Calculated properties

Task: estimate the r2SCAN+rVV10 result for monoclinic (P21/c) Hf0.5Zr0.5O2 with Si on 6.25% of the cation sites (clamped to the polar phase's (001) plane at -1% biaxial strain, in its own lowest orientation, one quasi-random Hf15Zr15Si2O64 cell) (remark: not checked against measurements; the monoclinic phase is strongly distorted).
Answer: one third of the trace of the static dielectric tensor at fixed strain 18.6, ε_⊥ at constant strain (long axis ∥ film normal, twofold axis in the film plane) 16.7, tr(ε_∞)/3 4.63, lowest principal static dielectric constant at constant strain 16.1, intermediate principal static dielectric constant at constant strain 17.7 and ε_max^S (static, largest principal value) 22.1